DFT results

1. thermal atomic layer deposition of Mo on Mo(110) using MoF6, HI and H2, pulsed in that order, doses: 10 Pa for 2 s then 100 Pa for 10 s then 100 Pa for 10 s, with 5 s purges: a mean-field microkinetic model on RPBE//rev-vdW-DF2 (worse than guessing on published processes) (remark: this model missed its lab check; self-limited growth) net Mo growth per cycle at 300 °C 1.7 atoms/nm², net Mo growth per cycle at 400 °C 0.59 atoms/nm²